Compound & Symmetry & System & Functional & Result \\
\hline
C$_{7}$H$_{8}$S & P2$_{1}$ & +3.6% biaxial strain in (010), no Poisson relaxation & r2SCAN+D3(BJ) & average nearest-neighbor distance ⟨d$_{NN}$⟩ 1.138 Å; shortest H nearest-neighbour distance 1.083 Å; first-shell H bond distance (max.) 1.348 Å \\
Y$_{2}$SSe$_{2}$ & R3m & at the lattice parameters of Bi$_{2}$SSe$_{2}$ & r2SCAN+D3(BJ) & average nearest-neighbor distance ⟨d$_{NN}$⟩ 2.753 Å; mean distance between the yttrium site and the 6 closest atoms 2.857 Å \\
HfS$_{3}$ & P2$_{1}$/m & ε = +3% along [100], all other strain components zero & HSE06+D3 & average nearest-neighbor distance ⟨d$_{NN}$⟩ 2.310 Å; shortest S nearest-neighbour distance 2.057 Å; first-shell S bond distance (max.) 2.756 Å \\
Ta$_{4}$VTi$_{5}$ & P4/mmm & at the lattice parameters of Ta$_{4}$VMn$_{5}$ & r2SCAN meta-GGA & average nearest-neighbor distance ⟨d$_{NN}$⟩ 2.594 Å; average distance from the Ti site to its first coordination shell 2.692 Å \\